DFT results

r²SCAN ΔSCF predicts that an In atom (neighbours O at 2.03, 2.06, 2.11, 2.24 and 2.46 Å; nearest metal Zn at 3.08 Å) in amorphous In-Ga-Zn oxide (In:Ga:Zn = 2:1:2) (defect-free, quenched sample 6) (remark: not checked against measurements; a learned potential made the glass) has an EB(In 3d) − ⟨EB(In 3d, defect-free film)⟩ of 0.21 eV.

LAK ΔSCF on r²SCAN geometries gives a Ta atom (bonded to 1 C at 1.95 Å and 4 N at 2.05 to 2.70 Å; bonded to the added C; 0.3 Å outside the electrode's outer plane) at C on O's site (2.2 Å into the monoclinic HfO2(001) from the electrode's outer plane) in a stack of m-HfO2(001) between two TaN(001) contacts (remark: atoms' shifts narrowly missed their lab check; one small model of the interface; the stack has a lower, rebuilt form) a Ta 4f CLS vs. the same atom with the defect absent of -0.45 eV.

r²SCAN+rVV10 gives the removal of one surface atom as AuI(g) on Au(100) + 3.0 I/nm² (adsorbed on the bare surface) (cell area 1.34 nm²) (remark: not checked against measurements; an upper bound) an energy of removal at the most favourable site found, using surface ligands where any are needed of 3.84 eV.

optB88-vdW on rev-vdW-DF2 geometries predicts that an ordered monolayer of the thiol C18H38S (R-SH → RS* + ½ H2, R = octadecyl) on bare WC(0001), ending in W (surface density 3.9 molecules per nm², 2 in each cell) (remark: this kind of calculation missed its lab check; such changes were mostly too negative; noisy by about 0.05 eV) has a Φ_coated − Φ_uncoated of -2.13 eV.

ωB97M-V/SMD//B3LYP-D4 gives the aqueous cleavage of the Zr-O bond of ZrF3-OSi(OH)3 (a cluster model of a silicate of Zr) by H3PO4 (3 further explicit waters, etchant at 1 mol/L, a path on which the metal first binds the new group) (remark: this method missed its lab check; the change with temperature is unreliable; the metal has fewer neighbors than in many solids, so may react far more easily than its film; the metal may hold too few waters; ωB97M-V's barriers on metals are below measured ones; forms with a further bridge, which can be much lower, were left out) a free energy of activation ΔG_act (80 °C, max. rise from reactants or any prior minimum) of 26.6 kJ/mol, a log10 of the pseudo-first-order Eyring rate constant per bond in s⁻¹ at 80 °C and 1 mol/L etchant of 8.9, a free energy of activation ΔG_act (160 °C, max. rise from reactants or any prior minimum) of 27.5 kJ/mol and a log10 of the pseudo-first-order Eyring rate constant per bond in s⁻¹ at 160 °C and 1 mol/L etchant of 9.6.

RPBE gives P-doped Σ9 (114)[1-10] symmetric tilt grain boundary of fcc Cu (1.08 nm² per solute atom) (remark: the same calculation in r2SCAN missed its lab check) a minimum segregation energy over all sites, relative to a substitutional site in bulk Cu (negative if bound) of -0.32 eV.

rev-vdW-DF2 gives NH adlayer on Al-terminated Ni2Al3(10-11) (A = 1.21 nm²) (remark: the surface itself rearranges) a work function of the adsorbate-covered surface at 6.6 per nm² of 2.88 eV, an adsorbate Bader charge, averaged over the adlayer, at 6.6 adsorbates/nm² of -1.66 e, a work function of the adsorbate-covered surface at 8.3 per nm² of 2.81 eV, an adsorbate Bader charge, averaged over the adlayer, at 8.3 adsorbates/nm² of -1.64 e, a work function of the adsorbate-covered surface at 10.8 per nm² of 2.44 eV and an adsorbate Bader charge, averaged over the adlayer, at 10.8 adsorbates/nm² of -1.61 e.

r²SCAN+rVV10 predicts that the etch step (*Ge)2GeBr2 + HBr(g) → (*Ge)GeBr3 + *GeH (HBr breaking the Ge-Ge back bond; once the site has reacted with 1 HBr) on germanium (100) surface in the 2×1 reconstruction with one hydrogen atom at each end of every dimer (in-plane cell area of 1.28 nm²) has an outward dipole difference per cell, μ_final − μ_initial, between the surfaces after and before the step, with any gaseous product desorbed of -0.15 e Å.

B2GP-PLYP-D3(BJ)//ωB97X-D3(BJ) gives gaseous CoCp(vtms) (name: (cyclopentadienyl)(vinyltrimethylsilane)cobalt) (remark: not checked against measurements; spin-contaminated) a vertical ionization energy of 7.07 eV, a vertical electron affinity EA_v of 0.79 eV, an adiabatic electron affinity (EA_a) of 1.36 eV and a vertical detachment energy of the anion of 1.46 eV.

r²SCAN+rVV10 gives Zn6 cluster adsorbed on clean MgO(100) (most stable horizontal arrangement) (remark: the flat form isn't level) a smallest Zn-Zn separation within the cluster of 2.48 Å, a min. distance to a surface oxygen atom of 2.17 Å, a net Bader charge of the cluster of -0.22 e, a net Hirshfeld spin moment of the cluster of 0.0 μ_B and a cluster/support interaction energy with the isolated cluster kept at its adsorbed geometry (positive for attraction) of 2.22 eV.

HSE06 ΔSCF on r²SCAN+rVV10 geometries gives an O atom (bonded to C and Si, and to Hf of the surface; one of 2 alike) of intact adsorbed Si(OEt)4 on fluorinated monoclinic HfO2(-111), with 18.3 F per nm² (coverage 0.76 per nm²) (remark: not checked against measurements; the surface is metastable, as it has a lower form; a bond of the surface opens) an O 1s binding energy minus that of O attached to C and Si in gas-phase Si(OC2H5)4 of 2.50 eV.

rev-vdW-DF2 predicts that the surface-bound F atom on a slab of CoSi2(110) with Co and Si in the top layer (weakest-bound F at 9.9 atoms/nm² (8/cell), most stable site, others still adsorbed) (remark: the layer reconstructs the surface, and other reconstructions may be lower; metastable, as a structure with a displaced host atom lies lower) has an imaginary vibrational frequency of F in the fixed host (lowest of three modes) of 60 cm⁻¹, a F vib. freq. (fixed host, 2nd highest of 3 modes) of 167 cm-1 and a F vibrational frequency (highest of three modes, frozen lattice) of 635 cm-1.